Computed values

formula & space group & method & real part of the dielectric function at 633 nm & imaginary part of the dielectric constant at a wavelength of 633 nm \\
\hline
Sr$_2$AgGe & No. 11 & DFT (r2SCAN) & -2.5 & 15 \\
Pd3Pt2Cu3 & Immm & DFT (r2SCAN) & -16 & 20 \\